| Compound | Symmetry | System | Method | Remark | Result |
|---|---|---|---|---|---|
| aqueous Si–O bond cleavage in the low-k SiCOH model cluster Si(OSiH3)2(CH3)–OSiH3 by H2O with the assistance of ethylenediamine | - | 3 extra explicit H2O, [etchant] = 1 M, associative alternative to the lowest pathway found | ωB97M-V/SMD//B3LYP-D4 | this method missed its lab check | Gibbs free energy barrier at 25 °C (largest rise from the reactants or any preceding minimum) 66.2 kJ mol⁻¹ |
| o-ZrO2 (Pca21) with 6.25 cation % La filled layer by layer into adjacent cation planes stacked along [001] and compensating vacancies at 1.56% of the O positions | - | stress-free Zr30La2O63 cell, monodomain, 1 = long axis, 3 = polarization direction with fluorite as the nonpolar reference | HSE | not checked against measurements | piezoelectric coefficient d33 -1.9 pm/V; piezoelectric coefficient d31 -4.2 pm/V; piezoelectric coefficient d32 -3.6 pm/V; piezoelectric coefficient d15 -3.5 pm/V; piezoelectric coefficient d24 9.0 pm/V; clamped-film piezoelectric coefficient d33,f along c -4.13 pm/V |
| indium and niobium co-doped o-Hf0.5Zr0.5O2 (Pbcn), dopant contents 12.5% In and 12.5% Nb of cation sites | - | fully relaxed, single Hf12Zr12In4Nb4O64 SQS | HSE06 on r²SCAN+rVV10 geometries | not checked against measurements | computed band gap (counting any defect levels) 5.04 eV |
| removal of one iodine atom from an isolated PI3 molecule to leave PI2 | - | - | ωB97M-V//ωB97X-D3(BJ) | not checked against measurements | bond strength (BDE, 0 K) 1.81 eV |
| alpha-quartz SiO2 | P3221 | Mg on Si's site | HSE | this charge state isn't settled | minimum Mg–O interatomic distance in charge state -2 1.88 angstrom; off-center displacement of Mg (charge state -2) 0.19 angstrom |
| non-crystalline InGaZnO4 | - | In atom (bonded to 6 O; to 5 O without the defect; 2.91 Å from the defect) at interstitial H (charge -1; as a hydroxyl; nearest metals Zn at 2.1 Å, Ga at 2.4 Å, In at 2.5 Å, Zn at 2.6 Å and Zn at 2.7 Å) | r²SCAN | such values missed their lab check, which had only other elements; a learned potential made the glass; metals trap two of the electrons, and in HSE06 such forms are almost never as stable as charge +1; includes a lasting rearrangement of the glass | quadrupole coupling constant C_Q of ¹¹⁵In 193 MHz; quadrupolar asymmetry 0.73 |
| pseudomorphic double layer of platinum on the (0001) surface of ruthenium | - | - | GGA-PBEsol | the added element's arrangement is assumed | E_vac − EF 5.85 eV |
| Cu3SbSe4 | #121 | relaxed using the r2SCAN functional | r²SCAN | - | ρλ along the a axis at constant λ 46.6 ×10⁻¹⁶ Ω m²; product of bulk resistivity and electron mean free path for current along c, with constant mean free path 70.5 ×10⁻¹⁶ Ω m²; product of bulk resistivity and electron mean free path ρ0λ (constant λ, conductivity averaged over directions) 52.5 ×10⁻¹⁶ Ω m² |
| Ga dangling bond with two As and one O back-bond near the Al2O3/Ga-terminated GaAs(001) interface | - | 0.7 Å from interface 1 into the GaAs, whose upper (001) face is cation-terminated and abuts Al2O3 | HSE | one site in one model; this method failed its lab check on Si and SiC | energy of the +1/-1 transition level relative to the valence-band edge of GaAs 1.13 eV |
| Sc-for-Ti substitution at the (100) 180° domain wall of tetragonal PbTiO3 | - | a and b locked to those of SrTiO3, defect with q = -1 at (0.5, 0.5, 0.5) (non-polar parent cell, fractional), A_wall = 65 Å² per defect | PBEsol on r²SCAN+rVV10 geometries | not checked against measurements; uncorrected for its images' field, which can attract the wall | binding energy between defect and domain wall, Eb > 0 for attraction 0.092 eV; magnitude of the defect energy difference between the two domains 0.001 eV |
| water-induced Si–Si bond scission in the SiH2(OH)-SiH3 cluster model of silicon in aqueous solution | - | 3 additional explicit water molecules, pure water, associative pathway, not the lowest one found | DLPNO-CCSD(T)/CBS//B3LYP-D4 plus ωB97M-V/SMD solvation | this method missed its lab check | Gibbs free energy barrier at 25 °C (largest rise from the reactants or any preceding minimum) 121.1 kJ mol⁻¹ |
| CNH(ads) → CN(ads) + H(ads) on the Rh(111) surface | - | - | r²SCAN+rVV10//rev-vdW-DF2 | not checked against measurements; the slab's lower magnetic state isn't used | reaction energy E_rxn, non-interacting separate adsorbates 0.03 eV |